Simulation summary

* tetragonal zircon BiVO4 [I41/amd], +4.5% uniaxial strain along [001], other dimensions held: PBEsol theoretical smallest direct gap 2.592 eV
* Pt2Mo-type VNi₂ [Immm, #71], ε_[001] = +1%, uniaxial: MEAM (force field) (remark: doubtful: it relaxed to a cell whose proportions differ from the given one's by over 8%) energy relative to the unstrained cell 0.930 meV/atom, uniaxial stress, positive in tension 2.455 GPa
* Ba₂GaVO₆ [Fm3̄m, #225]: PBEsol formation energy -2.62 eV/atom
* TlHfS2Cl [P21/m], +3% uniaxial strain along [010], other dimensions held: MS2 theoretical band gap 1.64 eV